First-principles data

| Formula | Symmetry | Case | Functional | Slip vector magnitude [Å] |
|---|---|---|---|---|
| Ge | P63/mmc | slip by [0001] on (10-10), between atomic planes 2.31 Å apart | r2SCAN | 6.604 |
| tungsten carbide (WC) | P$\bar{6}$m2 | γ-line for a rigid shift of 1/3[11$\bar{2}$0] on the (0001) plane | r2SCAN | 2.913 |
| ruthenium (Ru) | Fm$\bar{3}$m | γ-line for a rigid shift of 1/2[110] on the (001) plane | r2SCAN | 2.677 |
| rhodium aluminide (RhAl) | Pm$\bar{3}$m | γ-line for a rigid shift of 1/2[1$\bar{1}$1] on the (110) plane | r2SCAN | 2.580 |
| gallium arsenide (GaAs) | P6$_3$mc | γ-line for a rigid shift of 1/3[1$\bar{1}$00] on the (0001) plane, slip between the closely spaced atomic planes (glide set) | r2SCAN | 2.306 |
| GaP | F-43m | slip by 1/6[11-2] on (111), in the glide set, with 2×10²⁰ free electrons per cm³ | r2SCAN | 2.226 |
| palladium (Pd) | Fm$\bar{3}$m | γ-line for a rigid shift of 1/2[1$\bar{1}$0] on the (111) plane | r2SCAN | 2.765 |
| titanium disilicide (TiSi$_2$) | Cmcm | slip along [100] on the (001) plane, interplanar spacing 1.78 Å at the slip plane, lattice parameters a < c < b | r2SCAN | 3.527 |
| cadmium telluride (CdTe) | F$\bar{4}$3m | γ-line for a rigid shift of 1/2[1$\bar{1}$0] on the (111) plane, on the shuffle plane, 3% out-of-plane stretch, constant-stress work term included | r2SCAN | 4.637 |
| silicon carbide (SiC) | F$\bar{4}$3m | γ-line for a rigid shift of 1/2[1$\bar{1}$0] on the (111) plane, slip between the closely spaced atomic planes (glide set) | r2SCAN | 3.080 |
| niobium (Nb) | Im$\bar{3}$m | slip along [001] on the (110) plane | r2SCAN | 3.304 |
| AlSb | F-43m | slip by 1/2[1-10] on (111), in the shuffle set, under 2% tensile biaxial strain in the plane | r2SCAN | 4.456 |
| indium nitride (InN) | P6$_3$mc | γ-line for a rigid shift of 1/3[$\bar{1}$2$\bar{1}$0] on the (10$\bar{1}$0) plane, for the 2.05 Å interplanar gap, with 2×10²⁰ valence-band holes per cubic centimetre | r2SCAN | 3.548 |
| AlAs | F-43m | slip by 1/6[11-2] on (111), in the glide set, with 10×10²⁰ free holes per cm³ | r2SCAN | 2.318 |
| BeO | P63mc | slip by 1/3[-12-10] on (10-10), between atomic planes 0.78 Å apart, between its closer planes | r2SCAN | 2.691 |
| zinc telluride (ZnTe) | F$\bar{4}$3m | γ-line for a rigid shift of 1/6[11$\bar{2}$] on the (111) plane, glide-set plane, n-type with a carrier density of 10×10²⁰ cm^-3 | r2SCAN | 2.496 |
| cadmium sulfide (CdS) | F$\bar{4}$3m | γ-line for a rigid shift of 1/2[1$\bar{1}$0] on the (111) plane, slip between the closely spaced atomic planes (glide set) | r2SCAN | 4.156 |
| titanium carbide (TiC) | Fm$\bar{3}$m | γ-line for a rigid shift of 1/2[1$\bar{1}$0] on the (110) plane, normal strain of −3% across the plane (negative = compressive), σ$_⊥$ held at the resulting value and its work included | r2SCAN | 3.060 |
| cobalt disilicide (CoSi$_2$) | Fm$\bar{3}$m | γ-line for a rigid shift of 1/2[1$\bar{1}$0] on the (111) plane, slip plane in the smaller of the interplanar spacings, 0.77 Å | r2SCAN | 3.759 |
| PbTe | Fm-3m | slip by 1/2[1-10] on (111) | r2SCAN | 4.621 |
| MoSi2 | I4/mmm | slip by 1/2[1-11] on (110), between atomic planes 2.33 Å apart, under 3% tensile strain along the plane's normal, counting the work against that constant stress | r2SCAN | 4.518 |
| ruthenium aluminide (RuAl) | Pm$\bar{3}$m | γ-line for a rigid shift of 1/2[11$\bar{1}$] on the (112) plane | r2SCAN | 2.584 |
| indium arsenide (InAs) | F$\bar{4}$3m | γ-line for a rigid shift of 1/2[1$\bar{1}$0] on the (111) plane, shuffle-set slip | r2SCAN | 4.320 |
| boron nitride (BN) | F$\bar{4}$3m | γ-line for a rigid shift of 1/6[11$\bar{2}$] on the (111) plane, glide set, ε$_{xx}$ = ε$_{yy}$ = +2% with z along the slip-plane normal | r2SCAN | 1.503 |